compound  space group  functional  remark  resistivity at 300 K [μΩ cm]
trigonal Al4N3P  No. 156  PBEsol  doubtful  49.4
orthorhombic Pt2AgZn  No. 25  PBEsol  -  6.3